gaseous SiMe2(SiMe3), name: dimethyl(trimethylsilyl)silicon by ωB97X-D3(BJ) -> zero-point energy 5.061 eV
B in place of one Ti atom 0.2 Å below the TiN(100) surface, B displaced from the lattice site after relaxation by r2SCAN+rVV10 on rescaled rev-vdW-DF2 geometries (remark: the same calculation in rev-vdW-DF2 missed its lab check on pure metals; run without spin, though it may be magnetic; reference state: run without spin, though it may be magnetic) -> segregation energy (from the like site 4.2 Å deep, negative if this site is favored) -0.37 eV
amorphous multicomponent oxide with In, Ga and Zn cations in a mole ratio of 2:1:3, In atom (neighbours O at 2.08, 2.08, 2.12, 2.15 and 2.33 Å; nearest metal Ga at 3.00 Å; 4.99 Å from the defect) at an O vacancy (charge +1; the missing O was bonded to 1 In and 2 Zn; nearest metals Zn at 1.5 Å, In at 2.0 Å, Zn at 2.6 Å, Zn at 3.3 Å and Zn at 3.4 Å) by DFT (r2SCAN) (remark: a learned potential made the glass; it may ionize in a larger cell; this form is never the stable one in HSE06) -> net s spin on the atom (in its PAW sphere) 0.003 electrons, net p spin on the atom (in its PAW sphere) 0.001 electrons, net d spin on the atom (in its PAW sphere) 0.000 electrons
MoO2Cl2 adsorbate on a bare m-ZrO2(-111) slab, intact molecule, surface coverage 0.75 nm^-2 by RPA+rSE@PBEsol//r2SCAN+rVV10 (remark: not checked against measurements; at best metastable, as a reacted form is lower in r2SCAN+rVV10) -> adsorption energy (negative if bound) -3.13 eV
diamond-cubic Ge (Fd-3m), interstitial Zn, net spin 1 μB at charge +1 and 0 μB at charge 0 by hybrid DFT (HSE06) -> transition level above valence band (+1/0) 0.44 eV, transition level below conduction band (+1/0) 0.35 eV
gaseous SnMe(NMe2)2, name: bis(dimethylamido)(methyl)tin by ωB97M-V//ωB97X-D3(BJ) -> N 2p share of the extra electron's orbital in the relaxed anion 35 %, Sn 5p share of the extra electron's orbital in the relaxed anion 29 %, Sn 5s share of the extra electron's orbital in the relaxed anion 15 %, H 1s share of the extra electron's orbital in the relaxed anion 9 %, C 2p share of the extra electron's orbital in the relaxed anion 8 %, root-mean-square radius of the extra electron's orbital in the relaxed anion 2.3 Å
a-InGaZnO4 at a low density of 5.53 g/cm³, Zn atom (bonded to 5 O; to 4 O without the defect; 3.56 Å from the defect) at an O vacancy holding two H (charge 0; as two H on metals; the missing O was bonded to 4 In; nearest metals In at 2.1 Å, In at 2.3 Å, In at 2.3 Å, In at 2.5 Å and Zn at 3.5 Å) by DFT (r2SCAN) (remark: not checked against measurements; a learned potential made the glass; the structure isn't a minimum in HSE06; with the core hole its sign may differ) -> initial-state Zn 1s binding-energy shift (relative to its element's mean in the defect-free film) 0.09 eV, initial-state Zn 1s binding-energy shift (relative to the same atom without the defect) -0.31 eV
In-Zn-O in the amorphous phase (In:Zn at. ratio 1:5), O atom (bonded to 1 In and 3 Zn; 2.94 Å from the defect) (the higher in coupling of 2 such) at an O vacancy (charge 0; the missing O was bonded to 1 In and 4 Zn; nearest metals Zn at 1.7 Å, Zn at 1.7 Å, In at 2.3 Å, Zn at 2.3 Å and Zn at 2.4 Å) by HSE06 on r2SCAN geometries (remark: such values missed their lab check; a learned potential made the glass; it may ionize in a larger cell) -> quadrupole coupling C_Q of ¹⁷O 1.40 MHz
α-cristobalite SiO2(101) surface with 4.9 single silanols/nm², etch step (*O)3Hf(OH) + HCl(g) → (*O)3HfCl + H2O(g) (HCl replacing OH; Hf in place of the reacting Si atom), 1.63 nm² surface cell by r2SCAN+rVV10 (remark: not checked against measurements; a lower adsorbed state, with the proton already passed, may exist) -> adsorption energy before reaction (negative if bound) -0.52 eV
gaseous Si(nPr)(OMe)2, name: dimethoxo(propyl)silicon by ωB97M-V//ωB97X-D3(BJ) -> Si 3p share of the orbital emptied by vertical ionization 43 %, O 2p share of the orbital emptied by vertical ionization 18 %, Si 3s share of the orbital emptied by vertical ionization 18 %, C 2p share of the orbital emptied by vertical ionization 11 %, share of the orbital emptied by vertical ionization that lies outside the free atoms' occupied shells 5 %, root-mean-square radius of the orbital emptied by vertical ionization 1.8 Å
gaseous triisobutylaluminium (Al(iBu)3), C atom (bonded to H and 3 C; one of 3 alike), in the isolated-molecule limit by PBEsol ΔSCF on r2SCAN+rVV10 geometries (remark: its lab check passed, but lacked some of these elements) -> core-level C 1s binding energy (from the vacuum level, calibrated to one measured line) 290.47 eV, core-level C 1s binding-energy shift (relative to C bonded to 4 H in gaseous CH4) -0.37 eV
C (Fd-3m), H on C's site by hybrid DFT (HSE06) (remark: the host's gap may be too narrow; this method missed its lab check) -> transition level above valence band (+1/0) 0.55 eV, transition level below conduction band (+1/0) 4.75 eV, transition level above valence band (0/-1) 2.37 eV, transition level below conduction band (0/-1) 2.93 eV, transition level above valence band (-1/-2) 4.46 eV, transition level below conduction band (-1/-2) 0.84 eV
In-Ga-O in the amorphous phase (In:Ga at. ratio 3:1), O atom (neighbours Ga at 1.98 Å (which has 4 O), In at 2.13 Å (5 O), In at 2.24 Å (6 O), In at 2.25 Å (6 O); 2.62 Å from the defect) at an O vacancy holding two H (charge 0; as two H on metals; the missing O was bonded to 2 In and 2 Ga; nearest metals Ga at 2.1 Å, In at 2.1 Å, Ga at 2.2 Å, In at 2.5 Å and Ga at 3.3 Å) by LAK ΔSCF on r2SCAN geometries (remark: not checked against measurements; a learned potential made the glass) -> core-level O 1s binding-energy shift (relative to its element's mean in the defect-free film) 0.25 eV
clean Ru(0001) surface, reaction HfI4 → HfI3* + I* at a full inhibitor layer of 3-hexyne (bound by hexyne → C6H9* + ½ H2; 3.2 per nm²), less one molecule per cell,, 1.57 nm² supercell by r2SCAN+rVV10 (remark: not checked against measurements; from a constrained structure, not a true saddle; the inhibitors move aside, over an unknown barrier; the top may be a constrained point on the way into the layer) -> transition-state energy (relative to the separated reactants) -0.23 eV, shift of the transition-state energy by the inhibitor (inhibited less uninhibited surface, each at its best site) 5.35 eV
amorphous Si3N4 with 4.3 NH2 and 4.3 NH per nm², reaction N-H* + Hf(MeCp)2Me2 → N-Hf(MeCp)2Me* + CH4 (Hf(MeCp)2Me2 = dimethylbis(methylcyclopentadienyl)hafnium) at a full inhibitor layer of acetic acid (bound by AcOH + NH2* → C2H3O2* + NH3; 4.3 per nm²), less one molecule per cell,, 1.16 nm² cell, gas at 10 Pa by transition-state theory on HSE06-D3(BJ)//r2SCAN+rVV10 (remark: not checked against measurements; crowded by its periodic images; its edge-sharing tetrahedra may be unusually reactive; one patch of a glass that a learned potential made; the slab has a lower form; with estimated vibrations) -> log10 of the net rate per site in s⁻¹, ignoring competing reactions (150 °C) -14.4, log10 of the net rate per site in s⁻¹, ignoring competing reactions (250 °C) -12.1, log10 of the net rate per site in s⁻¹, ignoring competing reactions (350 °C) -10.6
intermetallic PdCd (P4/mmm) by PBEsol + Boltzmann transport with electron-phonon scattering (remark: the same calculation in r2SCAN missed its lab check) -> phonon-limited resistivity at 295 K (along a) 4.13 μΩ cm, phonon-limited resistivity at 295 K (along c) 2.08 μΩ cm, phonon-limited resistivity at 295 K (from the conductivity's mean over directions) 3.10 μΩ cm, electron mean free path at 295 K, as ρλ over the phonon-limited resistivity 37.1 nm
splitting of an adsorbed N2 molecule into 2 N adatoms on N-precovered Rh(111), initial N coverage 6.0 nm⁻², surface cell area 1.01 nm² by harmonic transition-state theory on RPBE//rev-vdW-DF2 (remark: the layer rearranges into a lower form than its reference; the layer has a lower arrangement that the search missed) -> log10 of the backward rate constant in s⁻¹ (300 °C, per site at unit coverages) -2.1
H interstitial near the amorphous HfO2/amorphous InGa3Zn2O8 interface, host a-HfO2, depth from interface 2: 3.8 Å, bonded neighbors: 1 O at q = +1, 3 Hf at q = -1 by hybrid DFT (HSE06) (remark: one site in one model) -> net spin moment (charge state -1) 0.00 μB, length of the H atom's shortest bond, to Hf (charge state -1) 2.031 Å, intrinsic atomic orbital (IAO) charge of the H atom (charge state -1) -0.34 e
the reaction Si2H6* → SiH3SiH2* + H* on Si-terminated TiSi(210) (axes b < c < a) by optB88-vdW//rev-vdW-DF2 (remark: the same calculation in rev-vdW-DF2 missed its lab check; the barrier may be far too high, as the path may not begin at the reactant's lowest pose) -> energy of the transition state relative to the gas-phase reactant -1.28 eV
Ca:HfO2 in the antipolar Pbca phase, 3.12 cation% Ca, with compensating V_O on 1.56% of O sites, polar-phase (111) in-plane lattice, ε∥ = +2%, this phase in its lowest-energy epitaxial orientation, single quasirandom Hf31CaO63 supercell by DFT (r2SCAN) (remark: not checked against measurements) -> energy relative to the polar Pca21 film -4.0 meV per formula unit
splitting of Si(OH)3-OSiH3 (model cluster for SiO2) at its Si–O bond by aqueous HF with two etchant molecules taking part, extra explicit H2O: 3, etchant: 1 mol/L, preassociated, mechanism: associative by B3LYP-D4/C-PCM (remark: this method missed its lab check) -> Gibbs energy rise at 25 °C (between the two points that set ωB97M-V's barrier) 62.0 kJ/mol
the gas-phase dissociative electron attachment e⁻ + ZrF2(NH2) → ZrF(NH2) + F⁻ by CCSD(T)//ωB97X-D3(BJ) (remark: not checked against measurements; a ground state's spin is unsure) -> thermochemical threshold energy at 0 K 3.73 eV
the gas-phase dissociative electron attachment e⁻ + IrHF → IrF + H⁻ by r2SCAN-D4//ωB97X-D3(BJ) (remark: not checked against measurements; includes a large, rough spin-orbit shift; a ground state's spin is unsure) -> thermochemical threshold energy at 0 K 2.19 eV
the reaction MoH(cyclo[CCHCHCHCH])(CO)3* → MoH(CO)3* + cyclo[CCHCHCHCH]* on Mo(110) by harmonic transition-state theory on optB88-vdW//rev-vdW-DF2 (remark: the same calculation in rev-vdW-DF2 missed its lab check on barriers; the barrier may be far too high, as the path may not begin at the reactant's lowest pose) -> log10 of the forward rate constant in s⁻¹ (200 °C) 5.8, log10 of the forward rate constant in s⁻¹ (300 °C) 7.1, log10 of the forward rate constant in s⁻¹ (400 °C) 8.0, log10 of the backward rate constant in s⁻¹ (300 °C, per site at unit coverages) 3.9